DFT results

1. Ru(cyclo[CH2CHCHCHCHCH]) on Ru(10-15) system with 13.3 coadsorbed O atoms per nm² present beforehand, 1.35 nm² surface supercell: rev-vdW-DF2 (remark: the search may have missed a lower arrangement of the layer) d_min(Ru_ads-Ru_surf) 2.60 Å, length of the longest Ru-C bond within the adsorbed species 2.25 Å, d_max(C-C) within the adsorbate 1.52 Å